Computed values

monoclinic ZrO<sub>2</sub>, vanadium replacing Zr, charge -1, spin 1, about C1 symmetry, nucleus: Zr with 7 O at 2.08 to 2.27 Å, 3.42 Å from the atom with the most spin by r²SCAN on HSE06 geometries (remark: hardly checked against measurements for such a metal; the isotropic part lacks core polarization; in a test radical the isotropic part was over 25% off the all-electron value) -> axial ⁹¹Zr hyperfine coupling b (A∥ = a + 2b) -0.26 MHz
ordered Hf<sub>0.5</sub>Zr<sub>0.5</sub>O<sub>2</sub> (Pc), Ag<sub>Hf</sub>, polar orthorhombic phase, Hf and Zr in alternate (001) planes, charge 0, spin 1/2, about C1 symmetry, nucleus: Zr with 7 O at 2.09 to 2.26 Å, 2.09 Å from the atom with the most spin by DD-PBE0 on HSE06 geometries (remark: hardly checked against measurements for such a metal; the isotropic part lacks core polarization) -> axial ⁹¹Zr hyperfine coupling b (A∥ = a + 2b) -0.80 MHz